PBEsol on HSE06 geometries run on hexagonal La2O3 (space group P-3m1), Sr on La's site next to interstitial H, charge -1, spin 1/2, about Cs symmetry, nucleus: La with 7 O at 2.35 to 2.74 Å, 4.84 Å from the atom with the most spin, mean of 2 alike (remark: this charge is never the stable one; the isotropic part lacks core polarization) finished: A_iso(¹³⁹La) = 23.2 MHz, anisotropic HF constant b of ¹³⁹La (defined by A∥ = a + 2b) = 4.25 MHz